At the DFT-PBEsol level, Al2BGaN4 in P3m1, trigonal shows an a-axis lattice constant of 3.004 Å, a lattice constant c of 9.806 Å, a ρ of 4.128 g/cm^3 and a mean distance to the closest neighbouring atom of 1.770 Å.

At the vdW-DF-C09 level, Al3B5N8 in Imm2, orthorhombic (remark: doubtful) shows a hole effective mass (harmonic mean over directions) of 1.143 m0.

At the DFT-PBEsol level, Na2NbO6Ta in Pmm2, orthorhombic shows a calculated band gap of 1.93 eV.

According to MACE-MPA-0 (machine-learned potential), MgOSe in R3, rhombohedral has an elastic modulus C11 of 64.88 GPa, an elastic modulus C12 of 69.83 GPa, an elastic modulus C13 of 43.89 GPa, an elastic modulus C33 of 85.29 GPa and an elastic modulus C44 of 24.49 GPa.

At the DFT-PBEsol level, As2TiW in Imm2, orthorhombic shows a mean atomic volume of 16.1 Å3/atom.

At the LAK level, AuMn4Zn3 in P4/mmm, tetragonal (+1% uniaxial strain along [100]) shows a magnetization M of 1.93 μB per atom.

At the SevenNet-l3i5 (machine-learned potential) level, a sheet of MoVS4 (+1.6% uniaxial strain in its plane, at right angles to a shortest lattice vector, other dimensions held) shows a strain energy of 2.563 meV per atom and a uniaxial stress (tension positive) of 1.739 N/m.

At the DFT (LDA) level, NbPtSi2 in P2_1/m, monoclinic (at 6 GPa) shows a near-Fermi-level density of states (DOS, window half-width ≈ 0.2 eV) of 0.410 states/eV per atom.

According to HSE06@PBE, HZO (HfZrO4) in P4/mmm, tetragonal (at 4 GPa) has a calculated band gap of 5.27 eV.

At the DFT-PBEsol level, C2Ge2Si3Sn in Pm, monoclinic (+2.4% shear strain between [001] and [010]) (remark: doubtful: the k-mesh, or the interpolation on it, may be too coarse) shows a near-Fermi-level density of states (DOS, window half-width ≈ 0.2 eV) of 0.244 states/eV per atom.

At the RPBE level, Zr2SiGeO8 in Pmmm (-1% biaxial strain in the (010) plane) shows a calculated band gap of 1.61 eV.

According to r²SCAN+rVV10, 1T-tantalum(IV) sulfide in P-3m1, trigonal has a frequency of the lowest Γ-point optical mode (negative values denote imaginary frequencies) of 222.5 cm⁻¹.

At the DFT-PBE level, WCu5 in P6322 shows a near-Fermi-level density of states (DOS, window half-width ≈ 0.4 eV) of 0.692 states/eV per atom.

At the PET-OMat-S (machine-learned potential) level, VTaO4 in Cmmm (at 15 GPa) shows a mean atomic volume of 10.8 Å3/atom.

At the DFT-PBE level, Al5Co2PtRu2 in P4mm, tetragonal (+1.2% uniaxial strain along [001]) shows a near-Fermi-level density of states (DOS, window half-width ≈ 0.2 eV) of 0.414 states/eV per atom, a spin polarization near E_F of 5.47 %, a max. atomic spin moment m_s of 0.363 μ_B, a strain energy of 1.315 meV per atom and a tension-positive uniaxial stress of 2.800 GPa.

In the lab, VC (Fm-3m) shows a density of 5.8 g/cm³ and a = 4.18 Å (NaCl type). At the DFT-PBEsol level, rock-salt VC in Fm-3m shows a ρ of 5.996 g/cm^3, a mean distance to the closest neighbouring atom of 2.058 Å, an a-axis lattice constant of 4.116 Å and an average nearest-neighbor distance at the 6-coordinate V site of 2.058 Å.